a freestanding (100)-oriented monoclinic ZrO₂ (P21/c) thin film with a thickness of 6 cation layers (clean surface, 1×2 supercell) was studied in one-shot HSE06 on r2SCAN+rVV10 orbitals and geometries (remark: not checked against measurements), where its E_surf (mean of both faces) equals 1.62 J/m^2 and its E_rel (reference: bulk monoclinic P21/c) equals 468.0 meV per cation.

a freestanding (010)-oriented monoclinic HfO₂ (P21/c) thin film with a thickness of 7 cation layers (clean slab) was studied in LDA on r2SCAN+rVV10 geometries (remark: not checked against measurements), where its E_surf (mean of both faces) equals 1.76 J/m^2, its E_rel (reference: bulk monoclinic P21/c) equals 412.9 meV per cation and its abs(E_vac(top face) − E_vac(bottom face)) equals 0.00 eV.